HSE06-D3(BJ)//r2SCAN+rVV10 run on fluorinated β-Ga2O3(010), with 11.6 F per nm², reaction Ga(CH3)* + F* + Al(CH3)3(g) → Ga(CH3)2* + AlF(CH3)2(g) at a top Ga atom (originally bonded to 3 F and 2 O), 1.37 nm² cell (remark: not checked against measurements; a state may be metastable; the surface is metastable, as it has a lower form) finished: ΔE of ligand uptake = -0.10 eV
HSE06-D3(BJ)//r2SCAN+rVV10 run on a-HfO2 with an areal fluorine density of 6.7×10¹⁴ cm⁻², reaction HfBr* + F* + SiBr4(g) → HfBr2* + SiFBr3(g) at a top Hf atom (originally bonded to 5 F and 1 O), surface unit cell of 1.19 nm² (remark: not checked against measurements; a state may be metastable; one patch of a glass that a learned potential made; the surface is metastable, as it has a lower form) finished: ΔE of ligand uptake = -0.29 eV
r2SCAN+rVV10 run on (0001) surface of fluorinated α-Al2O3, 10.2 F atoms/nm², reaction Al* + F* + Zn(C2H5)2(g) → Al(C2H5)* + ZnF(C2H5)(g) at a top Al atom (originally bonded to 3 F and 3 O), on a reconstructed surface, cell area 1.37 nm² (remark: not checked against measurements; a state may be metastable; the starting site has a lower form; the surface has many rebuilt forms, and lower ones may exist) finished: ΔE of ligand uptake = 0.62 eV
HSE06-D3(BJ)//r2SCAN+rVV10 run on surface-fluorinated wurtzite ZnO(10-10), θ(F) = 11.9 nm⁻², reaction Zn* + TMEDA(g) → Zn(TMEDA)* (TMEDA = tetramethylethylenediamine) at a top Zn atom (originally bonded to 4 F and 1 O), surface unit cell of 1.34 nm² (remark: not checked against measurements; a state may be metastable; the surface is metastable, as it has a lower form) finished: ΔE of ligand uptake = -1.79 eV
ωB97M-V//r2SCAN+rVV10 run on α-AlF3(01-12) at the pentacoordinated surface site, reaction AlCl2* + F* + HCl(g) → AlCl3* + HF(g) at a top Al atom (originally bonded to 5 F), surface unit cell of 1.92 nm² (remark: not checked against measurements; a state may be metastable) finished: ΔE of ligand uptake = 1.68 eV
HSE06-D3(BJ)//r2SCAN+rVV10 run on HfF4(100) with one added HfF4 unit, reaction HfCl* + F* + SiCl4(g) → HfCl2* + SiFCl3(g) at the added Hf atom (originally bonded to 6 F), surface unit cell of 1.52 nm² (remark: not checked against measurements) finished: ΔE of ligand uptake = -0.14 eV
ωB97M-V//r2SCAN+rVV10 run on (100)-oriented HfF4 surface, reaction Hf* + F* + HBr(g) → HfBr* + HF(g) at a top Hf atom (originally bonded to 6 F), surface unit cell of 1.52 nm² (remark: not checked against measurements) finished: ΔE of ligand uptake = 0.23 eV